With DFT-LDA, we obtain for rutile TiO2 with 2 V for Ti and 2 N for O in 8 formula units (lowest arrangement found, stress-free, space group P1, the ideal rutile cell's axes a ≤ b, single domain at 0 K and fixed strain) (remark: the same calculation in r2SCAN+rVV10 missed its lab check; the cell is polar, so this may be a frozen ferroelectric's response; undoped rutile TiO2 comes out much too soft) a lowest principal static permittivity of 66.8, a middle principal static permittivity of 75.6 and a highest principal static permittivity of 96.0.